Calculated properties

quartz (silicon(IV) oxide) (space group P3221), V_O-V_Si, minimum-energy configuration at every charge state by DFT-HSE06 (remark: depends on the cell's size; not checked against measurements) → pressure coefficient of the (0/-1) transition level relative to the valence band maximum 92 meV/GPa, d(EC − ET)/dp, 0/-1 level 14 meV/GPa